* RbNp(AsO4)2 (R-3): r²SCAN hole eff. mass (ab plane) 13 mₑ
* Mn3PtS8 (R-3m): r²SCAN+rVV10 hole eff. mass (ab plane) 1.7 mₑ, effective mass of holes in the c direction 0.84 mₑ
* Ba2GaTiSe5 (Cmc21): r²SCAN+rVV10 m_h* along a 1.8 mₑ
* Zn3Mo2O9 (P21/m): r²SCAN hole effective mass along the b axis 1.2 mₑ, m_h* along a 3.5 mₑ, m_h* (⊥ ab plane) 25 mₑ
* C16H8O3 (P-1): r²SCAN+rVV10 m_h* (18° from a*) 0.81 mₑ, effective mass of holes at 15° to the b-axis 3.1 mₑ
* Sc2Ni2BiSb (Pm): r²SCAN hole effective mass along the b axis 0.40 mₑ, effective mass of holes in the c direction 0.41 mₑ, effective mass of holes normal to the (100) plane 0.43 mₑ
* TlNiCo3O8 (C2/m): r²SCAN+U m_h* along a 1.5 mₑ, hole effective mass along the b axis 3.1 mₑ
* C12H8B2Br2O2 (P21/c): r²SCAN+rVV10 hole effective mass along the b axis 1.9 mₑ, hole effective mass at 11° from the a axis 8.6 mₑ, hole effective mass at 11° from the c* axis 25 mₑ
* SrTeSe2 (Pm): r²SCAN+rVV10 hole effective mass at 17° from the c* axis 0.40 mₑ, hole effective mass along the b axis 0.41 mₑ, hole effective mass at 17° from the a axis 1.8 mₑ
* Ca2CoF6 (P21/c): r²SCAN+U hole effective mass at 7° from the c axis 43 mₑ
* KFe2(HSeO3)(SeO3)3 (P2): r²SCAN+U hole effective mass at 13° from the a axis 4.3 mₑ, hole effective mass at 13° from the c* axis 6.6 mₑ, hole effective mass along the b axis 19 mₑ
* RbZnO (Immm): r²SCAN+rVV10 m_h* along a 0.41 mₑ, hole effective mass along the b axis 2.0 mₑ
* Sr3Ge2As4 (P21/c): r²SCAN+rVV10 hole effective mass along the b axis 0.60 mₑ, m_h* (17° from a*) 0.62 mₑ, hole effective mass at 17° from the c axis 1.3 mₑ
* ZnS (P3m1): r²SCAN hole eff. mass (ab plane) 1.1 mₑ, effective mass of holes in the c direction 1.6 mₑ [experimental value: ZnS (wurtzite, P63mc): hole mass = 0.49 m_e (in the basal plane, 298 K), hole mass = 1.4 m_e (along c)]
* C24H23NO5S (P1): r²SCAN+rVV10 effective mass of holes in a direction inclined at 2° to [110] 6.9 mₑ
* Zn2GeSiP4 (I-4): r²SCAN hole eff. mass (ab plane) 0.47 mₑ, effective mass of holes in the c direction 0.42 mₑ